Calculated properties

formula & space group & case & theory & remark & result & expt. \\
\hline
AlSb & F-43m & (110) surface, 4.4 Å film & PBEsol & - & ionization potential (IP) 5.2 eV & ionisation energy 5.22 eV (single crystal, (110) face, 2e+17 carriers per cm³, 300 K, p-type, photoemission threshold) \\
(0 1 0)-oriented ordered Zr$_{0.5}$Ti$_{0.5}$Si surface & Pmc2$_{1}$ & 15.4 Å thick & PBEsol & - & mean density of states in a window of roughly ±0.2 eV centred on E$_{F}$ 0.628 states/eV per atom & - \\
InGaAlP3 & P3m1 & Si substituting for P (next to 1 Ga and 3 In), 1 in 12 & HSE06 & - & calculated maximum bandgap in the neighbourhood of the Fermi energy 1.145 eV; calculated electronic gap between occupied and empty levels 0.000 eV & - \\
PbSnS$_{2}$ & Amm2 & 2D slab, 1 ML & LDA & - & calculated E$_{gap}$ 1.4 eV & bulk PbSnS2 (Pnma): optical gap 1.05 eV \\
Li$_{3}$FeF$_{6}$ & P$\bar{3}$1m & neutral Li-site vacancy (site 1 of 2), 30-atom host supercell, chemical potentials taken from the elemental phases & WC & doubtful: it includes the strain energy of another functional's geometry & E$_{form}$ 5.0 eV & - \\
Mo2S3Se & P-3m1 & P substituting for S (site 1 of 3), 1 in 18 & PBE+D3(BJ) & - & substitution energy E$_{sub}$ 1.7 eV & - \\
ordered Sn$_{0.1875}$Si$_{0.1875}$Ge$_{0.625}$ & Imm2 & - & LDA & doubtful: it includes the strain energy of another functional's geometry & formation enthalpy 0.1 eV per atom & - \\
GeSb2Te4 & - & Si substituting for Sb (site 2 of 2) in a sheet, 25% Si & PBEsol & doubtful & electron work function 4.7 eV & - \\